Crystal & Space group & Theory & Formation energy [eV/atom] \\
\hline
RhCu$_2$Ag$_2$ & C2/m & MACE-MPA-0 (machine-learned potential) & 0.2 \\